{"formula": "OH/NH-terminated β-Si₃N₄(0001) (6.0 OH/nm², 6.0 NH/nm²)", "case": "etch step (*N)2(*NH)SiF + HF(g) + NH3(g) → (*N)(*NH)SiF2 + *NH + NH3(g) (HF breaking the Si-N back bond (to *N), with NH3 as the proton's relay), 1.50 nm² cell", "xc": "r²SCAN+rVV10", "remark": "not checked against measurements; a proton is already shared or passed in the adsorbed state; the surface is metastable, as it has a lower form", "energy of co-adsorption of both molecules prior to reaction (exothermic negative) [eV]": -1.52}